According to Ziman's formula (on r²SCAN's electron-phonon coupling, with PBEsol's spin-orbit correction), LiCu2Sn [Pmmn, #59] has a rise of the phonon-limited resistivity with temperature at 300 K in r2SCAN, with any correction for spin-orbit coupling of 0.353 % per K.

At the an independent-particle absorption spectrum (r²SCAN, shifted to HSE06's gap) level, NaInBr2 [I41/amd, #141] shows a calculated height of the onset of absorption above the band gap of 0.01 eV, a birefringence at 589 nm of 0.447 and a refractive index at 589 nm of 2.46.

According to DFT (r2SCAN), Cu7S3Cl4 [P3m1, #156] has a bulk modulus of 39 GPa.

According to DFT (r2SCAN), Ba2Ge [Fm-3m, #225] has a formation energy of -0.60 eV/atom.

At the hybrid DFT (HSE06) level, BaMg2P2 [P-3m1, #164] shows a calculated least direct gap of 2.50 eV, a density of 3.29 g/cm³ and an energy above competing phases of -117 meV/atom.

At the DFT-PBEsol level, Pt4ZnSi3 [Pmn21, #31] shows a volume of 14.8 Å³/atom.

At the DFT (r2SCAN) level, NaAg2Tl [Pmma, #51] shows a volume of 23.2 Å³/atom.

At the hybrid DFT (HSE06) level, Tl2Pd3Se4 [P21/c] shows a volume of 23.2 Å³/atom.

According to DFT (r2SCAN), Bi12WMo3Te2O36 [P1, #1] has a magnetic moment of 0.00 μB/atom.

According to DFT (r2SCAN), a (113) slab of LuTiTaO6 [P21/c, #14] has a surface energy of 1.24 J/m2.

According to DFT (r2SCAN), a (111) slab of W5Al3 [P4/mmm, #123] has a surface energy of 2.31 J/m2.

At the hybrid DFT (HSE06) level, MnSnN2 [Pna21, #33] shows a calculated band gap of 1.31 eV.

At the Boltzmann equation in r²SCAN level, RbBaYWO6 [P42/mmc, #131] shows a share of the lattice thermal conductivity that is tunnelling between modes at 300 K by the Boltzmann equation in r2SCAN of 8.95 %, a ratio of the best direction's lattice thermal conductivity to the worst's at 300 K by the Boltzmann equation in r2SCAN of 1.01, a lattice thermal conductivity in its worst direction at 300 K by the Boltzmann equation in r2SCAN of 4.09 W/(m K), a mean width of the phonons, as a share of their frequency, at 300 K by the Boltzmann equation in r2SCAN of 1.96 % and a mean lattice thermal conductivity at 300 K by the Boltzmann equation in r2SCAN of 4.10 W/(m K).

According to AMSET without the carriers' screening of phonons (r²SCAN's bands fitted to HSE06's, with spin-orbit coupling), Ag3Au3Ta2Te8 [R3m, #160] (temperature: 300, bands: hse06, carriers: holes, doping: 19) has a mobility of holes at 300 K by AMSET of 196 cm²/(V s), a mobility of holes at 300 K by AMSET along the second-best axis of 198 cm²/(V s), a share of polar phonons in the pure crystal's scattering of holes at 300 K of 91 %, a rate at which polar phonons scatter holes in the pure crystal at 300 K of 19.6 per ps, a mobility with 10¹⁹ holes per cm³ at 300 K by AMSET of 101 cm²/(V s) and a conductivity with 10¹⁹ holes per cm³ at 300 K by AMSET of 162 S/cm.

According to hybrid DFT (HSE06), LiCaN [P21/c, #14] (temperature: 300) has a lattice thermal conductivity in its best direction at 300 K by the Boltzmann equation in HSE06 of 2.74 W/(m K), a mean lattice thermal conductivity with one isotope of each element at 300 K by the Boltzmann equation in HSE06 of 2.22 W/(m K), a share of the heat-carrying phonons' scattering that is by four-phonon collisions at 300 K by the Boltzmann equation in HSE06 of 13.3 %, a free path beyond which half of the heat is carried at 300 K by the Boltzmann equation in HSE06 of 12.7 nm, a lattice thermal conductivity along a at 300 K by the Boltzmann equation in HSE06 of 1.80 W/(m K) and a lattice thermal conductivity along b at 300 K by the Boltzmann equation in HSE06 of 2.74 W/(m K).

According to DFT (r2SCAN), NaNi4O5 [P-1, #2] has a shear modulus of 92 GPa and a Young's modulus of 235 GPa.